Calculated properties

1. tetragonal BaIn$_2$ (P4/nmm, #129), -3% uniaxial strain along [110]: r²SCAN (remark: doubtful) energy relative to the unstrained cell 6.389 meV/atom
2. 2H-tungsten(IV) selenide, +3% biaxial strain in the (0001) plane, other dimensions held: GFN1-xTB (tight binding) energy relative to the unstrained cell 20.64 meV/atom, mean in-plane stress, positive in tension 5.506 GPa
3. Zn4S3Se (P3m1), +1% uniaxial strain along [11-20]: PET-OMat-S (machine-learned potential) energy relative to the unstrained cell 0.559 meV/atom, uniaxial stress, positive in tension 0.838 GPa
4. tetragonal iridium(IV) oxide (IrO$_2$) (P4$_2$/mnm, #136), +2% biaxial strain in the (110) plane, other dimensions held: PET-MAD-S 1.6 (machine-learned potential) energy relative to the unstrained cell 18.54 meV/atom, mean in-plane stress, positive in tension 12.71 GPa
5. monoclinic Cd$_6$ZnSTe$_6$ (Cm, #8), +0.5% biaxial strain in the (100) plane: Stillinger-Weber (force field) energy relative to the unstrained cell 0.430 meV/atom, mean in-plane stress, positive in tension 0.437 GPa
6. TiGeSi2N4O2 (P1), -1% uniaxial strain along [010]: PET-OMAD-S (machine-learned potential) energy relative to the unstrained cell 0.564 meV/atom, uniaxial stress, positive in tension -1.406 GPa
7. Sn4SiGe5 (Imm2), +3% biaxial strain in the (001) plane: GFN1-xTB (tight binding) energy relative to the unstrained cell 11.85 meV/atom, mean in-plane stress, positive in tension 2.109 GPa
8. tetragonal strontium aluminum niobate (Sr$_2$AlNbO$_6$) (P4/mmm, #123), +1.6% biaxial strain in the (001) plane, other dimensions held: DFT-LDA energy relative to the unstrained cell 8.421 meV/atom, mean in-plane stress, positive in tension 7.167 GPa
9. Na2CaNI (P4/mmm), -3% uniaxial strain along [100]: PET-OMat-S (machine-learned potential) energy relative to the unstrained cell 3.230 meV/atom, uniaxial stress, positive in tension -1.506 GPa
10. TaWTe4 (P-6m2), -3% biaxial strain in the (0001) plane, other dimensions held: rev-vdW-DF2 (remark: doubtful) energy relative to the unstrained cell 24.21 meV/atom
11. MnCrGa2 (Fm-3m), +0.75% shear strain between [110] and [001]: MACE-MPA-0 (machine-learned potential) energy relative to the unstrained cell 0.162 meV/atom, shear stress 0.485 GPa
12. trigonal InBNSb (P3m1, #156), +1.5% biaxial strain in the (11-20) plane: r²SCAN (remark: doubtful: it includes the strain energy of another functional's geometry) energy relative to the unstrained cell 3.641 meV/atom
13. trigonal CsRbZrF$_6$ (P-3m1, #164), -1.5% uniaxial strain along [1-100]: MACE-MPA-0 (machine-learned potential) energy relative to the unstrained cell 0.375 meV/atom, uniaxial stress, positive in tension -0.399 GPa
14. zirconium nitride bromide (ZrNBr), atomically thin sheet, +2% biaxial strain in its plane: DFT-LDA energy relative to the unstrained cell 9.904 meV/atom, mean in-plane stress, positive in tension 3.276 N/m
15. trigonal ScInN$_2$ (P3m1, #156), -0.75% biaxial strain in the (0001) plane: PET-OMat-S+D3(BJ) (machine-learned potential) energy relative to the unstrained cell 1.137 meV/atom, mean in-plane stress, positive in tension -1.682 GPa
16. orthorhombic diniobium pentoxide (Nb$_2$O$_5$) (Pmm2, #25), +1% biaxial strain in the (010) plane, other dimensions held: GGA-PBEsol (remark: doubtful) energy relative to the unstrained cell 3.671 meV/atom
17. hexagonal V$_3$Fe$_3$Sn$_2$ (P-6m2, #187), +3% uniaxial strain along [0001]: PET-OMat-S (machine-learned potential) energy relative to the unstrained cell 9.031 meV/atom, uniaxial stress, positive in tension 6.241 GPa
18. rhombohedral SnGe$_4$SeTe$_4$ (R3m, #160), +1.5% uniaxial strain along [0001], other dimensions held: GGA-PBEsol energy relative to the unstrained cell 0.919 meV/atom, uniaxial stress, positive in tension 0.814 GPa
19. monoclinic RuCo$_4$Ni$_2$ (Cm, #8), -1.6% biaxial strain in the (010) plane: GGA-PBEsol (remark: doubtful) energy relative to the unstrained cell 8.030 meV/atom
20. GeBi$_2$Se$_2$Te$_2$, atomically thin sheet, +2% uniaxial strain in its plane, at right angles to a shortest lattice vector: GGA-PBE energy relative to the unstrained cell 1.944 meV/atom, uniaxial stress, positive in tension 1.492 N/m
21. ZrAs (Fm-3m), +1% biaxial strain in the (001) plane: PET-OMAD-S (machine-learned potential) energy relative to the unstrained cell 3.794 meV/atom, mean in-plane stress, positive in tension 3.017 GPa
22. monoclinic Ga$_3$AlSbPAs$_2$ (Pm, #6), -0.75% biaxial strain in the (001) plane: PET-MAD-S 1.6+D3(BJ) (machine-learned potential) energy relative to the unstrained cell 1.198 meV/atom, mean in-plane stress, positive in tension -1.105 GPa
23. diarsenic tritelluride (As$_2$Te$_3$), atomically thin sheet, +1.5% uniaxial strain along a shortest lattice vector: GGA-PBEsol energy relative to the unstrained cell 1.147 meV/atom, uniaxial stress, positive in tension 0.682 N/m
24. B20 MnSi (P213), +3% uniaxial strain along [110]: PET-OMat-S (machine-learned potential) energy relative to the unstrained cell 9.080 meV/atom, uniaxial stress, positive in tension 8.154 GPa